Simulation summary

bare bixbyite In2O3(111), N atom (bonded to 2 C and Hf, and to In of the surface; one of 2 alike) of intact adsorbed Hf(NEtMe)4, coverage 0.56 per nm² | r2SCAN ΔSCF on r2SCAN+rVV10 geometries (remark: not checked against measurements) | N 1s CLS (reference: N bound to 2 C and 1 Hf in gas-phase TEMAHf): 0.71 eV | initial-state N 1s CLS (ref. N bound to 2 C and Hf in TEMAH gas): 1.87 eV | contribution of final-state effects to the N 1s XPS shift relative to nitrogen bonded to 2 C and Hf in gaseous tetrakis(ethylmethylamido)hafnium: -1.16 eV
Ru(0001), with a quarter layer of O in hcp hollows (2×2), N atom (in C8H20N2Si; bonded to H, C and Si, and to Ru of the surface) of reacted SiH2(NHtBu)2 (split into C8H20N2Si (on O and Ru) and 2 × H (on Ru)), coverage 0.57 per nm² | PBEsol ΔSCF on r2SCAN+rVV10 geometries (remark: not checked against measurements; other products may be lower) | core-level N 1s binding-energy shift (relative to N bonded to H, C and Si in gaseous SiH2(NHtBu)2, after adding the adsorbate-free surface's work function): 0.05 eV
amorphous SiO2 with 4.1 F per nm², N atom (bonded to 3 C; one of 2 alike) of intact adsorbed 1,3-dimethylimidazol-2-ylidene, coverage 0.69 per nm² | PBEsol ΔSCF on r2SCAN+rVV10 geometries (remark: not checked against measurements; one small patch, and a learned potential made the glass; the surface is metastable, as it has a lower form) | core-level shift ΔE$_{B}$ of N 1s referenced to N bonded to 3 C in isolated IMe molecules: 1.36 eV
Si$_{3}$N$_{4}$/GaN (polar faces), N atom (bonded to 4 Ga at 1.93 to 1.98 Å; 3.1 Å from the defect's centre; 6.0 Å into the GaN from the interface at the N face (000-1) of GaN) at an N vacancy (charge +1; 6.0 Å into the GaN from the interface at the N face (000-1) of GaN) in a stack | HSE06 ΔSCF (remark: atoms' shifts narrowly missed their lab check; one small model of the interface) | N 1s BE shift (reference: mean line position inside defect-free GaN): 0.51 eV
Si$_{3}$N$_{4}$ on (001) silicon, N atom (bonded to 3 Si at 1.74 to 1.80 Å; 3.4 Å from the defect's centre; 2.5 Å into the amorphous Si3N4 from the interface) at an N vacancy (charge -1; 3.2 Å into the amorphous Si3N4 from the interface) in a stack | PBEsol ΔSCF on HSE06 geometries (remark: atoms' shifts narrowly missed their lab check; one small model of the interface) | N 1s BE shift vs. the same atom without the defect: -0.69 eV | initial-state contribution to the N 1s core-level shift relative to the same atom without the defect: -0.58 eV | screening part of the defect-induced N 1s core-level shift (same atom, with vs. without the defect): -0.11 eV
cubic Sc$_{2}$O$_{3}$, N-Zr pair (N$_\text{O}$–Zr$_\text{Sc}$), charge -2, on the Sc site with 6 O at 2.08 to 2.16 Å, atom: N with 3 Sc at 2.07 to 2.10 Å and 1 Zr at 2.10 Å, part of the defect | PBEsol ΔSCF on r2SCAN geometries (remark: such values missed their lab check) | N 1s XPS chemical shift vs. N on the O site (q = -1): 0.07 eV
Al$_{0.25}$Ga$_{0.75}$N/GaN(0001) with the Al$_{0.25}$Ga$_{0.75}$N coherently strained to the substrate, N atom (bonded to 4 Ga at 1.94 to 1.96 Å; 3.2 Å from the defect's centre; 3.5 Å into the GaN from the interface at the N face (000-1) of GaN) at an N vacancy (charge 0; spin moment 1 μB; 3.6 Å into the GaN from the interface at the N face (000-1) of GaN) in a stack | PBEsol ΔSCF on HSE06 geometries (remark: atoms' shifts narrowly missed their lab check; one small model of the interface; the alloy is an ordered stand-in; the mean of any spin-split line) | N 1s BE shift vs. the same atom without the defect: -0.13 eV
clean rutile-TiO$_{2}$(110) slab, N atom (in C2H6N; bonded to 2 C, and to Ti of the surface) of reacted Hf(NMe2)4 (split into C6H18HfN3 (on O and Ti) and C2H6N (on Ti)), coverage 0.87 per nm² | HSE06 ΔSCF on r2SCAN+rVV10 geometries (remark: not checked against measurements; other products may be lower) | N 1s core-level shift with respect to N bound to 2 C and Hf in gas-phase Hf(NMe2)4: 0.78 eV
Al2O3 on GaN(0001), N atom (bonded to 4 Ga at 1.88 to 2.10 Å; 2.5 Å from the defect's centre; 3.6 Å into the GaN from the interface at the Ga face (0001) of GaN) at a Ga vacancy (charge -3; 6.1 Å into the GaN from the interface at the Ga face (0001) of GaN) in a stack | HSE06 ΔSCF (remark: atoms' shifts narrowly missed their lab check; one small model of the interface; the glass has partly ordered; not converged with the cell's size) | N 1s BE shift vs. the same atom without the defect: -1.68 eV
hydroxylated monoclinic ZrO2(-111), with 4.5 bridging OH per nm², N atom (in C16H41HfN4; bonded to 2 C and Hf; N-C 1.46 to 1.47 Å, N-Hf 2.03 Å) of reacted Hf(NEt2)4 (turned into C16H41HfN4 (with H from the slab, on O)), coverage 0.56 per nm² | r2SCAN ΔSCF on r2SCAN+rVV10 geometries (remark: not checked against measurements; other products may be lower) | core-level N 1s binding-energy shift relative to N bonded to 2 C and Hf in gaseous Hf(NEt2)4: -0.26 eV | initial-state part of the N 1s shift (relative to N bonded to 2 C and Hf in gaseous Hf(NEt2)4): 0.53 eV | final-state (screening) part of the N 1s shift (relative to N bonded to 2 C and Hf in gaseous Hf(NEt2)4): -0.79 eV
hydroxylated wurtzite ZnO(10$\bar{1}$0) with 3.0 terminal OH, 3.0 bridging OH and 3.0 H$_{2}$O per nm², N atom (in C8H25HfN4; bonded to 2 C and Hf; one of 3 alike) of reacted Hf(NMe2)4 (turned into C8H25HfN4 (with H from the slab, on O)), coverage 0.75 per nm² | HSE06 ΔSCF on r2SCAN+rVV10 geometries (remark: not checked against measurements; other products may be lower) | N 1s core-level shift with respect to N bound to 2 C and Hf in gas-phase Hf(NMe2)4: -0.54 eV
AlN(0001), with three F for every four top Al atoms, N atom (bonded to H and 2 C, and to Al of the surface; donating 2 H bonds to F) of intact adsorbed HNMe2, coverage 1.00 per nm² | PBEsol ΔSCF on r2SCAN+rVV10 geometries (remark: not checked against measurements; the slab has an unscreened polarization field; a bond of the surface opens) | core-level N 1s binding-energy shift relative to N bonded to H and 2 C in gaseous HNMe2: 1.27 eV
clean amorphous InGaZnO$_{4}$ surface, N atom (bonded to 2 C and Zr) of intact adsorbed ZrCp(NMe2)3, coverage 0.86 per nm² | r2SCAN ΔSCF on r2SCAN+rVV10 geometries (remark: not checked against measurements; one small patch, and a learned potential made the glass; at best metastable, as a reacted form is lower) | ΔE$_{B}$(N 1s) referenced to the mean of 3 N atoms bonded to 2 C and Zr in gas-phase CpZr(NMe2)3: 0.52 eV | initial-state part of the N 1s shift (relative to N bonded to 2 C and Zr in gaseous ZrCp(NMe2)3, a mean over 3 such atoms): 1.57 eV | final-state (screening) part of the N 1s shift (relative to N bonded to 2 C and Zr in gaseous ZrCp(NMe2)3, a mean over 3 such atoms): -1.05 eV
orthorhombic Hf$_{0.5}$Zr$_{0.5}$O$_{2}$ capacitor with TiN(111) electrodes and an excess of 5.6 oxygen atoms per nm², N atom (bonded to 5 Ti at 2.01 to 2.17 Å and 1 La at 2.37 Å; bonded to the added La; 1.2 Å into the electrode from the electrode's outer plane that the polarization points towards) at La on Ti's site (0.3 Å outside the electrode's outer plane that the polarization points towards) in a stack | LAK ΔSCF on r2SCAN geometries (remark: atoms' shifts narrowly missed their lab check; one small model of the interface; the oxide has a head-to-head domain wall) | N 1s BE shift vs. the same atom without the defect: -0.63 eV
dimerized Si(100) (2×1) with a monolayer of F, one on each dimer atom, N atom (in C8H24N4Ta; bonded to 2 C and Ta; N-C 1.44 to 1.45 Å, N-Ta 2.04 Å; one of 2 alike) of reacted Ta(NMe2)5 (split into C8H24FN4Ta (with F from the slab, with no bond to the surface) and C2H6N (on Si)), coverage 0.85 per nm² | r2SCAN ΔSCF on r2SCAN+rVV10 geometries (remark: not checked against measurements; other products may be lower) | N 1s core-level shift vs. N bonded to 2 C and Ta in gas-phase Ta(NMe2)5, averaged over 5 such atoms: 0.24 eV | initial-state contribution to the N 1s core-level binding-energy shift relative to N bonded to 2 C and Ta in gaseous Ta(NMe2)5, averaged over 5 such atoms: 1.22 eV | final-state (screening) part of the N 1s shift relative to N bonded to 2 C and Ta in gaseous Ta(NMe2)5, a mean over 5 such atoms: -0.98 eV
non-crystalline HfO$_{2}$ carrying 6.7 fluorine atoms per nm² of surface, N atom (bonded to 2 H and N, and to Hf of the surface; one of 2 alike) of intact adsorbed N2H4, coverage 0.84 per nm² | r2SCAN ΔSCF on r2SCAN+rVV10 geometries (remark: not checked against measurements; one small patch, and a learned potential made the glass; the surface is metastable, as it has a lower form; a bond of the surface opens) | N 1s XPS chemical shift referenced to the N atom bonded to N and 2 H in the free N$_{2}$H$_{4}$ molecule: 1.50 eV | initial-state contribution to the N 1s core-level shift relative to N bonded to 2 H and N in gas-phase N$_{2}$H$_{4}$: 3.15 eV | ΔBE_final-state(N 1s) vs. N bonded to 2 H and N in N$_{2}$H$_{4}$(g): -1.65 eV
SiO2 on the polar faces of GaN, N atom (bonded to 1 Ge at 1.89 Å and 3 Ga at 1.91 to 1.98 Å; bonded to the added Ge; 1.6 Å into the GaN from the interface at the Ga face (0001) of GaN) at a Ga dangling bond (backed by three N) with Ge in place of the Ga (charge +1; spin moment 1 μB; 0.7 Å into the GaN from the interface at the Ga face (0001) of GaN) in a stack | PBEsol ΔSCF on HSE06 geometries (remark: atoms' shifts narrowly missed their lab check; one small model of the interface; the mean of any spin-split line) | N 1s BE shift vs. the same atom without the defect: 0.94 eV
(0001)-oriented α-Al$_{2}$O$_{3}$ with its surface hydroxylated to 15.3 bridging OH per nm², N atom (in C4H13N2Si; bonded to 2 C and Si; accepting an H bond from O; one of 2 alike) of the adsorbed product of the step O-H* + SiH(NMe2)3 → O-SiH(NMe2)2* + HNMe2, coverage 0.73 per nm² | r2SCAN ΔSCF on r2SCAN+rVV10 geometries (remark: not checked against measurements; the product may have lower forms) | N 1s BE shift relative to N coordinated to 2 C and one Si in tris(dimethylamino)silane (TDMAS) vapor: -0.78 eV | N 1s core-level shift in the initial-state approximation, referenced to N bonded to 2 C and Si in gaseous HSi(NMe2)3: 0.04 eV
adsorbate-free Mo (110) facet, N atom (in C4H11NSi; bonded to 2 C and Si, and to Mo of the surface) of reacted SiH3(NEt2) (split into C4H11NSi (on Mo) and 2 × H (on Mo)), coverage 0.89 per nm² | r2SCAN ΔSCF on r2SCAN+rVV10 geometries (remark: not checked against measurements; other products may be lower) | core-level N 1s binding-energy shift (relative to N bonded to 2 C and Si in gaseous SiH3(NEt2), after adding the adsorbate-free surface's work function): -0.32 eV | initial-state part of the N 1s shift (relative to N bonded to 2 C and Si in gaseous SiH3(NEt2), after adding the adsorbate-free surface's work function): 2.35 eV | final-state (screening) part of the N 1s shift (relative to N bonded to 2 C and Si in gaseous SiH3(NEt2), after adding the adsorbate-free surface's work function): -2.67 eV
amorphous Ta$_{2}$O$_{5}$ bearing 4.7 OH groups per square nanometer, N atom (in C6H17HfN2O; bonded to 2 C and Hf; one of 2 alike) of the adsorbed product of the step O-Hf(NEtMe)3* + H2O → O-Hf(NEtMe)2(OH)* + HNEtMe (earlier: Hf(NEtMe)4 binds at O-H and loses NEtMe as HNEtMe), coverage 0.79 per nm² | PBEsol ΔSCF on r2SCAN+rVV10 geometries (remark: not checked against measurements; one small patch, and a learned potential made the glass; the surface is metastable, as it has a lower form; the product may have lower forms) | N 1s CLS (reference: N bound to 2 C and 1 Hf in gas-phase TEMAHf): -0.69 eV
β-Si3N4 (P63/m), C on Si's site next to Ti on Si's site, charge -2, atom: N with 1 C at 1.41 Å, 1 Si at 1.69 Å and 1 Ti at 1.92 Å, 1.4 Å from the defect | r2SCAN ΔSCF (remark: such values missed their lab check; the ground state's spin is unsure) | ΔE$_{B}$(N 1s) relative to the same site in the perfect lattice: -1.48 eV | N 1s XPS chemical shift vs. the mean of all nitrogen sites in the defect-free crystal: -1.38 eV | N 1s BE shift due to initial-state effects, relative to the same lattice site in the pristine bulk: -1.01 eV | final-state term of the N 1s CLS (referenced to the equivalent site in the defect-free bulk): -0.47 eV
dimerized Ge(100) (2×1) with a monolayer of H, one on each dimer atom, N atom (in C6H18N3Sn; bonded to 2 C and Sn; one of 3 alike) of the adsorbed product of the step Ge-H* + Sn(NMe2)4 → Ge-Sn(NMe2)3* + HNMe2, coverage 0.78 per nm² | HSE06 ΔSCF on r2SCAN+rVV10 geometries (remark: not checked against measurements; the product may have lower forms) | N 1s core-level shift relative to N bonded to 2 C and Sn in gas-phase Sn(NMe2)4: -1.28 eV
clean NiSi(010) slab (Miller indices referred to the Pnma cell with b shortest), N atom (bonded to H and 2 C, and to Si of the surface) of intact adsorbed pyrrole, coverage 0.89 per nm² | r2SCAN ΔSCF on r2SCAN+rVV10 geometries (remark: not checked against measurements; the thin slab distorts; the surface is metastable, as it has a lower form) | core-level N 1s binding-energy shift (relative to N bonded to H and 2 C in gaseous pyrrole, after adding the adsorbate-free surface's work function): -0.88 eV | initial-state part of the N 1s shift (relative to N bonded to H and 2 C in gaseous pyrrole, after adding the adsorbate-free surface's work function): 2.05 eV | final-state (screening) part of the N 1s shift (relative to N bonded to H and 2 C in gaseous pyrrole, after adding the adsorbate-free surface's work function): -2.93 eV
amorphous SiO2 between TiN(001) electrodes with 1.7 more O per nm², N atom (bonded to 6 Ti at 2.05 to 2.20 Å; bonded to the added Ti; in the electrode's outer plane) at Ti on Si's site (2.1 Å into the amorphous SiO2 from the electrode's outer plane) in a stack | PBEsol ΔSCF on r2SCAN geometries (remark: atoms' shifts narrowly missed their lab check; one small model of the interface) | N 1s BE shift vs. the same atom without the defect: 0.09 eV | initial-state contribution to the N 1s core-level shift relative to the same atom without the defect: 0.37 eV | screening part of the defect-induced N 1s core-level shift (same atom, with vs. without the defect): -0.28 eV